First-principles data

Compound	Theory	d(Ru–C) at the transition state for the bond being cleaved [angstrom]	Rigid-slab imaginary frequency at the first-order saddle point, given as a positive number [cm-1]	Q_ads^TS (Bader, net) [e]	ΔZPE‡ (forward) [eV]
the reaction Ru(C2H5)(CO)2* → Ru(CO)2* + C2H5* on Ru(10-15)	rev-vdW-DF2	2.65	49	-0.57	0.01